Calculations on Cu [Fm-3m] (pulled along [111] under a steady isostatic pressure of 4 GPa, otherwise free to deform, stress and strain zeroed after pressurization) with r²SCAN (remark: past the first instability in r2SCAN) yield a shortest Cu-Cu distance (among the unstrained crystal's neighbours, at the highest stress) of 2.43 Å and a longest Cu-Cu distance (among the unstrained crystal's neighbours, at the highest stress) of 2.87 Å.